Calculated properties

Formula & System & Theory & Remark & log10 of the rate constant of the forward reaction in s⁻¹ at 200 °C & log10 of the rate constant of the forward reaction in s⁻¹ at 300 °C & log10 of the rate constant of the forward reaction in s⁻¹ at 400 °C \\
\hline
reaction Ru(CH2CHCH2)2(cod)* → Ru(CH2CHCH2)(cod)* + CH2CHCH2* on Ru(0001) precovered with 7.5 CO per nm² & 1.59 nm² cell, cod: 1,5-cyclooctadiene & harmonic transition-state theory on optB88-vdW//rev-vdW-DF2 & the same calculation in rev-vdW-DF2 missed its lab check on clean surfaces' barriers; the barrier may be too high, as the path starts above the reactants' lowest state; the saddle has no imaginary mode on a rigid slab; a lower path may have been missed; the saddle is mainly another motion than the bond's breaking; may be too fast, as any rise to the separated fragments isn't counted & 5.6 & 6.9 & 7.8 \\